First-principles data

When Cd$_2$SnSe$_2$S$_2$ [#1] is calculated with HSE06 hybrid DFT, the mean distance from S to its 3 nearest neighbours is 2.511 Å.
We ran r2SCAN meta-GGA on Pb$_2$Ge$_8$SeS$_3$Te$_6$ [#8] and found that its mean distance from S to its 3 nearest neighbours is 2.609 Å and its mean distance from Se to its 3 nearest neighbours is 2.636 Å.
When Ge$_8$Se$_5$S$_3$ [#8] is calculated with r2SCAN+rVV10, the mean distance from S to its 3 nearest neighbours is 2.430 Å and the mean distance from Se to its 3 nearest neighbours is 2.539 Å.
When MnNiSe$_2$S$_2$ [#8] is calculated with rev-vdW-DF2, the mean distance from S to its 3 nearest neighbours is 2.300 Å and the mean distance from Se to its 3 nearest neighbours is 2.420 Å.